DFT (PBEsol) run on NbAu2 (P6/mmm, #191), Li_Au defect, 1 in 18 finished: N(E) within ~0.4 eV of EF = 0.364 states/eV per atom
GW (G₀W₀@PBE) run on ordered In0.5Al0.5Se (Pmn2_1, #31) finished: computed E_gap = 1.6 eV
HSE06 hybrid DFT run on MgZn6O7 (R3m, #160), V_O^{0} defect (site 5 of 7), 42-atom cell, from the pure elements (remark: doubtful: it includes the strain energy of another functional's geometry) finished: energy of formation = 4.0 eV
PET-MAD-S 1.6 (machine-learned potential) run on SnPb4Se5S (C2/m) (remark: doubtful: the cell and its end members may not have kept one structure) finished: formation energy referenced to the C2/m phases of Sn5Se5S and Pb5Se5S = 0.336 meV per atom
HISS run on PtS (P4_2/mmc, #131), Rh_Pt defect, 1 in 16 finished: computed largest energy gap near the Fermi level = 2.081 eV, computed energy separation between the highest filled and lowest empty states = 2.081 eV, total spin moment per cell = 1 μ_B, maximum site-projected spin moment = 0.773 μ_B; vs measured: undoped PtS (P42/mmc): optical gap 0.8 eV (300 K, direct)
MACE-MPA-0 (machine-learned potential) run on Cs2K2Ta3BiO12 (Fmmm, #69) finished: volume per atom = 14 A^3/atom
r2SCAN+SOC run on Rh3Al4 (R-3m, #166) finished: N(E) within ~0.4 eV of EF = 0.404 states/eV per atom
HSE06 hybrid DFT run on NiBi4 (P4/nbm), (100) surface, 9.7 Å film finished: N(E) within ~0.2 eV of EF = 0.431 states/eV per atom
TASK run on (0 1 0) TaRhP surface (Pnma, #62), 5.6 Å film finished: workfunction = 4.1 eV
DFT (PBEsol) run on SrNbIr (P4/nmm, #129) finished: N(E) within ~0.4 eV of EF = 0.806 states/eV per atom
HSE06 hybrid DFT run on Nb2Co2SiGe (P-4m2, #115) finished: shear modulus (VRH average) = 120.2 GPa, Hill Young's modulus EH = 303.3 GPa, formation energy referenced to the F-43m phases of NbCoGe and NbCoSi = 1.088 meV per atom, isotropic Poisson ratio (VRH) = 0.262, polycrystalline longitudinal sound velocity = 6.976 km/s, aggregate shear-wave velocity VS = 3.962 km/s
DFT (PBEsol) run on Fe2Ni3Cu (P4/mmm, #123) finished: N(E) within ~0.2 eV of EF = 0.750 states/eV per atom, spin polarization P close to the Fermi level = -38.14 %, shear modulus (VRH average) = 92.79 GPa, Hill Young's modulus EH = 241.5 GPa, single-crystal elastic constant C11 = 358.0 GPa, single-crystal elastic constant C12 = 75.01 GPa